DFT results

titanium silicon carbide [P63/mmc]
functional: DFT (PBEsol)
enthalpy of formation: -0.92 eV atom⁻¹

MgV4O10 [P-1]
functional: r²SCAN+U
remark: the magnetic order is undecided
total magnetic moment per atom: 0.13 Bohr magnetons per atom

Hf2PbB (10-12) surface [P63/mmc]
functional: r2SCAN meta-GGA
specific surface energy: 1.90 J/m²

Ba2HoSbO6 [Fm-3m]
functional: r²SCAN+rVV10
enthalpy of formation: -3.06 eV atom⁻¹

Cu24P7NSe16S16 [Cm]
functional: r²SCANh
theoretical band gap: 0.73 eV

CdZnSi2As4 (1 1 0) surface [I-4]
functional: r2SCAN meta-GGA
semilocal electron affinity χ = E_vac − E_C: 3.92 eV
VBM depth below vacuum (semi-local functional): 5.22 eV

β-lead orthovanadate
functional: HSE06 hybrid DFT
total magnetic moment per atom: 0.00 Bohr magnetons per atom

Ca3Pt2Ga2 (2 1 0) surface [Pbcm]
functional: r2SCAN meta-GGA
electron work function: 2.99 eV

Y36W5MoO72 [P-1]
functional: HSE06 hybrid DFT
theoretical band gap: 3.73 eV

SrLaMnTaO6 [P21]
functional: r2SCAN meta-GGA
maximum local magnetic moment: 4.15 μB
saturation magnetic polarisation J_s: 0.00 T
energy gain of the FM state over the most stable alternative spin configuration: -8 meV per magnetic atom

LaAl2Si2 [P-3m1]
functional: r2SCAN meta-GGA
volume: 21.8 Å^3/atom

Ba2Sr(AsO4)2 [R-3m], (01-18) surface
functional: r2SCAN meta-GGA
specific surface energy: 0.67 J/m²

TiW3 (0 1 0) surface [Immm], slab: large
functional: RPBE
RPBE adsorption energy of CO: -2.44 eV

Ca3Pd2P3 (0 0 1) surface [Cmcm]
functional: RPA, on RPBE's structures
RPA adsorption energy of H: -0.35 eV
adsorption energy of CO in the random phase approximation: -1.35 eV
RPA relative adsorption energy E_ad(H) − E_ad(CO): 1.00 eV

Lu3SbO7 [Cmcm]
functional: the study of doping limits (r²SCAN, against HSE06's band edges)
n-type doping limit below the CBM: 1.18 eV
p-type doping limit above the VBM: 1.32 eV

ScGaO3 [Pm-3m]
functional: r2SCAN meta-GGA
theoretical band gap: 1.72 eV

niobium disulfide [P63/mmc]
functional: r²SCAN+rVV10
volume: 19.4 Å^3/atom

CuZnGaSe3 [Cm]
functional: HSE06 hybrid DFT
theoretical smallest direct gap: 1.16 eV
theoretical band gap with SOC: 1.13 eV
mass per unit volume: 5.35 g/cm³
decomposition energy (negative if stable): 15 meV per atom

HfTaVN [P4/nmm]
functional: r2SCAN meta-GGA
volume: 13.9 Å^3/atom

Na2Ca2(CO3)3 (0 1 1) surface [Amm2]
functional: r²SCAN+rVV10
remark: may be polar
specific surface energy: 1.02 J/m²

HfPtGe [Pnma]
functional: DFT (PBEsol)
theoretical band gap: 0.00 eV

ordered Ge0.25Si0.75 [P-4m2]
functional: r²SCAN+rVV10
enthalpy of formation: 0.01 eV atom⁻¹

Ba4Al2Te2S5 [P4/mbm], neutral S vacancy
functional: r2SCAN meta-GGA
ΔM_tot per vacancy: 0.00 μB

YCu3Te3 [R-3]
functional: a search for surface states (r²SCAN+rVV10)
remark: may differ on a face or cut of like energy
surface band gap (semilocal DFT): 0.63 eV

Ba4TiP4 [P-43n]
functional: HSE06 hybrid DFT
enthalpy of formation: -1.24 eV atom⁻¹

Mg4TiN4 [Cmcm]
functional: r²SCANh
theoretical smallest direct gap: 3.23 eV
mass per unit volume: 3.08 g/cm³
decomposition energy (negative if stable): 125 meV per atom

CdPtF6 [R-3]
functional: HSE06 hybrid DFT
theoretical smallest direct gap: 4.46 eV
theoretical band gap with SOC: 4.29 eV

boron nitride [Fmm2]
functional: r²SCAN+rVV10
enthalpy of formation: -1.41 eV atom⁻¹
experiment: BN (phase not stated): formation enthalpy -60.7 kcal/mol (powder, 298 K, combustion calorimetry)

Ti3C2N [Immm]
functional: r2SCAN meta-GGA
enthalpy of formation: -1.34 eV atom⁻¹

HfMoNi6 (20-21) surface [P-6m2], no spin
functional: r2SCAN meta-GGA
specific surface energy: 2.50 J/m²

Ti6InBi (1 1 1) surface [Pm-3]
functional: r2SCAN meta-GGA
specific surface energy: 1.69 J/m²

K6PdSn2 [R-3m], (10-11) surface
functional: r2SCAN meta-GGA
electron work function: 1.85 eV